compound  symmetry  system  functional  lattice constant c [Å]  ρ [g/cc]  average nearest-neighbor distance ⟨dNN⟩ [Å]  distance from indium to the closest atom in its first coordination shell [Å]  maximum first-shell bond length around indium [Å]  out-of-plane strain normal to (10-10) [%]
ScInAlN3  #156  (10-10) in-plane biaxial strain of -2.25%  DFT (LDA)  7.383  6.232  2.114  2.220  2.292  1.553